First-principles data

SrGa2Al (space group Pnma); DFT (LDA) (remark: doubtful: it includes the strain energy of another functional's geometry); formation energy -0.43 eV/atom